{"compound": "CaEuNH", "space_group": "R3m", "method": "r²SCAN", "theoretical bandgap energy [eV]": 0.21}
{"compound": "Bi2NiFeO6", "space_group": "Pc", "method": "a study of an altermagnet's splitting in HSE06 (with r²SCAN+U's k-mesh correction)", "remark": "from a coarse k-mesh", "mean altermagnetic spin-splitting energy calculated with the HSE06 hybrid functional [eV]": 0.030}
{"compound": "HfAl2", "space_group": "P6/mmm", "method": "r²SCAN", "magnetic moment per atom [μB per atom]": 0.00}
{"compound": "LiZnMn2S4", "space_group": "Pc, monoclinic", "method": "r²SCAN", "maximum atomic magnetic moment μ_max [μ_B]": 3.99, "saturation magnetisation μ_0M_s [T]": 0.64, "magnitude of the spin polarization at the Fermi level [%]": 100, "magnetic energy difference ΔE = E_other − E_FM (lowest-energy other order) [meV per magnetic atom]": 13}
{"compound": "AuTe2Cl", "space_group": "Cmcm, orthorhombic", "method": "r²SCAN+rVV10", "density [g/cm³]": 7.59, "energy relative to competing phases [meV atom⁻¹]": -45, "atomisation energy per atom [eV per atom]": 2.88, "N(E_F) [per eV per atom]": 0.06}
{"compound": "RbI2Br", "space_group": "Pnma, orthorhombic", "method": "G0W0 with spin-orbit coupling", "theoretical bandgap energy [eV]": 3.41}
{"compound": "Ba3Pt", "space_group": "R-3, rhombohedral", "method": "HSE", "volume [Å³/atom]": 52.8}
{"compound": "TlTiF6", "space_group": "R-3, rhombohedral", "method": "r²SCAN", "volume [Å³/atom]": 15.2}
{"compound": "Al3AsO6", "space_group": "R-3, rhombohedral", "method": "r²SCAN+rVV10", "mean sound velocity (Debye average) [km/s]": 3.11, "maximum sound velocity over all directions [km/s]": 9.37, "minimum sound velocity over all directions [km/s]": 1.94, "polycrystalline acoustic impedance [MRayl]": 24.2, "Cahill's glass limit of the phonon thermal conductivity at room temperature [W m-1 K-1]": 1.27}
{"compound": "RbScSiO4", "space_group": "I-4", "method": "r²SCAN", "high-frequency dielectric constant ε_∞ (r2SCAN)": 2.48}
{"compound": "Fe4Co3", "space_group": "R-3m, rhombohedral", "method": "r²SCAN", "formation energy per atom [eV per atom]": -0.17}
{"compound": "MoSi2N4", "space_group": "P6_3/mmc, hexagonal", "method": "GGA-PBE", "magnetic moment per atom [μB per atom]": 0.00}
{"compound": "NaCaScO3", "space_group": "C2/m, monoclinic", "method": "HSE", "theoretical bandgap energy [eV]": 5.60}
{"compound": "CsNaH2Se2", "space_group": "I4/m", "method": "r²SCAN+rVV10", "density [g/cm³]": 3.50, "energy relative to competing phases [meV atom⁻¹]": 23, "atomisation energy per atom [eV per atom]": 2.77}
{"compound": "BaLu2S4", "space_group": "Cmcm", "method": "DD-r²SCANH with spin-orbit coupling", "theoretical bandgap energy [eV]": 2.55}
{"compound": "NaMnIO6", "space_group": "P312, trigonal", "method": "r²SCAN+U", "remark": "the magnetic order is undecided", "magnetic moment per atom [μB per atom]": 0.33}